Computed values

Task: estimate the AM05 result for orthorhombic intermetallic TaWV4 (No. 65).
Answer: density of states N(E) averaged over approximately EF ± 0.2 eV 1.366 states/eV per atom

Q: What does r2SCAN give for hexagonal intermetallic Ti6ZnSn2 (No. 189)?
A: The density of states N(E) averaged over approximately EF ± 0.2 eV is 0.917 states/eV per atom.